1. O vacancy near the amorphous Al₂O₃/amorphous InGaZnO₄ interface, 2.4 Å into the amorphous InGaZnO4 from interface 1, total charge +1, reaction: H in the O vacancy → the vacancy + H on a nearby anion: HSE06 (remark: one path at one site in one model; the reactants have a lower arrangement; the products have a lower arrangement; not checked against measurements) energy of the final state relative to the initial state 0.16 eV
2. RuAl (Pm-3m), 0.2 at.% excess Ru: r²SCAN + dilute-defect thermodynamics (remark: this method missed its lab check on diffusion in compounds; uses lower magnetic states in which it wasn't relaxed) Q_eff (E_f + E_m) for diffusion via Al vacancies at 300 °C 4.73 eV, Q_eff (E_f + E_m) for diffusion via Ru vacancies at 300 °C 4.08 eV, apparent diffusion activation energy at 300 °C, Al antisite–vacancy complex mechanism, formation plus migration 6.10 eV, apparent diffusion activation energy at 300 °C, Ru antisite–vacancy complex mechanism, formation plus migration 4.45 eV, Arrhenius activation energy of diffusion by Ru interstitials at 300 °C, including defect formation and migration 4.86 eV
3. amorphous mixed oxide of indium, gallium and zinc in the atomic proportions 2:1:3, O atom (bonded to 1 In and 3 Zn; 3.91 Å from the defect) at an O vacancy holding one H (charge +1; as H on metal; the missing O was bonded to 1 In, 2 Ga and 1 Zn; nearest metals Ga at 1.8 Å, Zn at 2.0 Å, Ga at 2.3 Å, In at 2.6 Å and In at 3.3 Å): r²SCAN (remark: such values missed their lab check; a learned potential made the glass; the sign means little, as η is near 1) ¹⁷O quadrupolar coupling constant C_Q -3.13 MHz, η_Q 0.93
4. decomposition of surface-bound BF₃ to surface-bound BF₂ and fluorine adatom on Mo(110): harmonic transition-state theory on optB88-vdW//rev-vdW-DF2 (remark: the same calculation in rev-vdW-DF2 missed its lab check on barriers) log10 k_f(200 °C) in s⁻¹ 9.4, log10 k_f(300 °C) in s⁻¹ 10.1, log10 k_f(400 °C) in s⁻¹ 10.5, base-10 logarithm of the per-site reverse rate constant in s⁻¹ at 300 °C and unit coverages 9.4, base-10 logarithm of the reactive sticking coefficient at 300 °C -0.7